Compound, Symmetry, System, Method, Remark, Result
triclinic intermetallic Au2Cu3AgIn8, P1, -, MACE-MPA-0 (machine-learned potential), -, polycrystalline shear wave velocity 1.377 km/s; Debye characteristic temperature from elastic data 166.2 K
monoclinic Ga2InAs2Sb(010) surface, Cm, 8.4 Å thick layer, DFT-HSE06, -, computed bandgap 1.55 eV
trigonal titanium(III) sulfide, P-31c, "neutral S self-interstitial (S_i), 40-site supercell, μ_Ti at the Ti-rich limit", BEEF-vdW, doubtful: it includes the strain energy of another functional's geometry, energy of formation 5.18 eV
InGa3Se3S, -, "neutral Se vacancy (next to 1 Ga and 2 In) in a sheet, 32-atom cell", DFT-PBEsol, doubtful, IP 5.57 eV
Ag5Pb2O6, P-31m, "neutral He interstitial, 39-atom cell, from the pure elements", DFT-PBEsol, -, energy of formation 0.90 eV
monoclinic niobium tungsten nickel germanide (NbW3Ni4Ge4), Pm, -, r2SCAN+rVV10, -, formation enthalpy -0.17 eV per atom
orthorhombic intermetallic Ti4RuIr7Al4, Amm2, pair arrangement: intermediate, SOGGA, -, N(E) within ~0.4 eV of E_F 0.310 states/eV per atom
Zr3Se4Te2, -, "S atom occupying a Te lattice site (STe) in a sheet, 10% S-doped", DFT (LDA), -, IP 5.35 eV
monoclinic intermetallic Sc2Pt2Ga3Al(010) surface, Cm, 10.5 Å thick layer, DFT-r2SCAN, -, N(E) within ~0.2 eV of E_F 0.460 states/eV per atom
SnSi3, Imm2, "(010) surface, 19.8 Å film, hydrogen-capped", DFT (LDA), -, IP 4.36 eV
monoclinic intermetallic RuCoNi, C2/m, -, DFT-r2SCAN, -, net magnetization 1.05 Bohr magnetons per atom
B2 ZnSc(110) surface, Pm-3m, 4.7 Å thick layer, DFT-HSE06, doubtful: it includes the strain energy of another functional's geometry, surface energy σ 1.50 J/m2